[HSE06 on r²SCAN geometries] amorphous mixed oxide of indium, gallium and zinc in the atomic proportions 2:1:2, Zn atom (bonded to 4 O; 3.19 Å from the defect) at an O vacancy (charge +2; the missing O was bonded to 1 Ga and 3 Zn; nearest metals Ga at 2.1 Å, Zn at 2.2 Å, Zn at 2.3 Å, Zn at 2.7 Å and Zn at 3.2 Å) (remark: such values missed their lab check; a learned potential made the glass; includes a lasting rearrangement of the glass): quadrupole coupling C_Q of ⁶⁷Zn = 25.1 MHz
[r²SCAN+rVV10] pristine RuAl (110) facet, C atom (in CH3; bonded to 3 H, and to 2 Ru of the surface) of reacted SiMe3F (split into C2H6FSi (on Ru) and CH3 (on Ru)), adsorption density 1.00 nm⁻² (remark: other products may be lower): shortest bond length C-H = 1.09 Å, longest bond length C-H = 1.19 Å, shortest bond length C-Ru (to the surface) = 2.22 Å, longest bond length C-Ru (to the surface) = 2.29 Å, height above the adsorbate-free surface's top heavy atom = 1.9 Å
[DFT-r2SCAN] Si2N2O [Cmc21], migration of the Ti interstitial, path: the lowest for long-range travel along one line, charge +2 (remark: a rival form or path lies close; the supercell may bias an open shell's anisotropy; not checked against measurements): migration barrier at a hydrostatic volume change of -1.5% = 0.991 eV, migration barrier at a hydrostatic volume change of +1.5% = 0.812 eV, migration barrier at -2% biaxial strain in the (001) plane = 1.134 eV, migration barrier at +2% biaxial strain in the (001) plane = 0.689 eV, migration barrier at -1% strain under uniaxial stress along [100] = 0.898 eV, migration barrier at +1% strain under uniaxial stress along [100] = 0.906 eV
[scalar-relativistic r²SCAN] an isolated pair of neutral Fe and Rb atoms, lowest electronic state found, positive if the Rb end is positive: dipole moment (0.25 Å apart) = 3.05 D, dipole moment (0.3 Å apart) = 3.01 D, dipole moment (0.35 Å apart) = 1.74 D, dipole moment (0.4 Å apart) = 3.49 D, dipole moment (0.45 Å apart) = 2.89 D, dipole moment (0.5 Å apart) = 1.18 D
[DFT-r2SCAN] amorphous mixed oxide of indium, gallium and zinc in the atomic proportions 4:2:3, 13 O atoms (those within 4 Å of the defect) at interstitial H (charge -1; as H on metal; nearest metals In at 1.8 Å, Zn at 1.8 Å, Ga at 2.8 Å, In at 2.9 Å and Zn at 3.0 Å) (remark: not checked against measurements; a learned potential made the glass; usually not the lowest form at this charge; without the cell's charged background, about 0.2 eV higher per unit of positive charge): mean initial-state O 1s binding-energy shift (relative to the same atoms without the defect) = -0.18 eV
[RPBE on rev-vdW-DF2 geometries] one Re atom on free-standing monolayer 1H-TaS2 with two S vacancies, one in each face and as close as they can be (remark: not checked against measurements): barrier to pass through the sheet from where it lands = 2.59 eV
[ωB97M-V//ωB97X-D3(BJ)] the gas-phase protolysis HfF4 + CH3OH → Hf(CH3O)F3 + HF (remark: this method missed its lab check on transition metals' reaction enthalpies): reaction enthalpy at 298 K = 29.8 kJ/mol, Gibbs energy of reaction at 100 °C and 1 bar = 32.0 kJ/mol, Gibbs energy of reaction at 200 °C and 1 bar = 33.3 kJ/mol, Gibbs energy of reaction at 300 °C and 1 bar = 34.5 kJ/mol, Gibbs energy of reaction at 400 °C and 1 bar = 35.8 kJ/mol
[r²SCAN on r²SCAN+rVV10 geometries] amorphous phase of SiO2, one triplet O2 molecule (remark: not checked against measurements; a learned potential made the glass; the search can miss sites where the gas takes an electron or reacts): solution energy at the lowest site (from the free gas, negative if bound, median over 5 cells) = -0.10 eV
[r²SCAN-D4//ωB97X-D3(BJ)] the gas-phase protolysis Al(N(CH3)2)3 + CH3OH → Al(N(CH3)2)2(CH3O) + HN(CH3)2: reaction enthalpy at 298 K = -49.2 kJ/mol
[r²SCAN+rVV10] Mo(110), with half a layer of O in threefold hollows (2×1), Si atom (bonded to 3 H and N) of intact adsorbed SiH3(NiPr2), coverage 0.89 per nm² (remark: at best metastable, as a reacted form is lower): shortest bond length Si-H = 1.47 Å, longest bond length Si-H = 1.60 Å, bond length Si-N = 1.69 Å, height above the adsorbate-free surface's top heavy atom = 2.1 Å
[a collision-limit estimate on r²SCAN-D4//PBE0-D3(BJ)] gas-phase reaction [GaMe2(OtBu)]2 → 2 GaMe2(OtBu) (remark: not checked against measurements): log10 of an upper bound on the high-pressure rate constant in s⁻¹ (200 °C) = -0.4, log10 of an upper bound on the high-pressure rate constant in s⁻¹ (300 °C) = 3.3, log10 of an upper bound on the high-pressure rate constant in s⁻¹ (400 °C) = 5.9
[HSE06 on r²SCAN geometries] Si0.5Ge0.5(100)-(2×1), with one H on each dimer atom, then modified (added HF: 3.3 per nm²), recoil ejection of GeH2 from the surface, kick along the outward normal to the group GeH2 as a whole, which has 2 Ge-Si bonds to the surface and whose Ge lies 3.16 Å below the highest atom, 1.22 nm² cell at 0 K (remark: not checked against measurements): frozen-atom removal energy (to take neutral GeH2 far away with every atom frozen) = 4.55 eV
[ωB97M-V/SMD//B3LYP-D4] solution-phase Si-Si bond oxidation of SiH2(OH)-Si(OH)3 (Si cluster model, oxidizer: H2O2, solvent: water), 1 M etchant, 3 extra explicit solvent waters, competing path to the lowest found, oxidation in multiple steps (remark: this method missed its lab check): Gibbs energy barrier at 25 °C (largest rise from the reactants or any minimum reached first) = 90.5 kJ/mol
[DFT-HSE06] interstitial Cl in amorphous In-Ga-Zn oxide (In:Ga:Zn = 1:2:1), at a site where it rests at charge -1 as a chloride ion, with Cl bonded to Zn at 2.41 Å, Ga at 2.43 Å, Fermi level at the conduction band minimum, against ½Cl2 (remark: a learned potential made the glass; not checked against measurements; one site in one model; includes a lasting rearrangement of the glass): formation energy (charge -1) = -0.62 eV
[DFT-r2SCAN] InGaZnO4 (amorphous), O atom (bonded to 1 In, 1 Ga and 2 Zn; 3.40 Å from the defect) at an O vacancy (charge +2; the missing O was bonded to 3 In; nearest metals In at 2.1 Å, In at 2.2 Å, In at 2.2 Å, Zn at 3.0 Å and In at 3.2 Å) (remark: such values missed their lab check; a learned potential made the glass): quadrupole coupling C_Q of ¹⁷O = 2.39 MHz, field-gradient asymmetry η = 0.43
[r²SCAN+rVV10] a-C:H (36 at.% H, C96H54), one NH3 molecule, bottleneck of a single cell, C26 ring, center 1.48 Å from nearest unperturbed host atom, min. contact N–H 1.78 Å (remark: not checked against measurements; the glass is a bond-switching model; for the intact gas, which may also react with the glass): barrier to permeation (highest point of the easiest path through the glass, relative to the free gas) = 2.36 eV, barrier to diffusion (highest point of the easiest path through the glass, relative to the lowest site) = 2.84 eV, zero-point correction to the barrier to permeation = 0.17 eV